1. CoSc₂Zn₁₆ [R3m, #160]: r2SCAN meta-GGA DOS(E_F) 0.33 per eV per atom
2. BCMn₂Sc [Cmcm, #63]: r2SCAN meta-GGA scandium 3d occupation number per atom 1.8, manganese 3d occupation number per atom 5.8, E_F-referenced center of mass of the occupied Mn 3d partial DOS -2.63 eV, boron 2p occupation number per atom 2.7, E_F-referenced center of mass of the occupied B 2p partial DOS -3.42 eV, carbon 2p occupation number per atom 3.4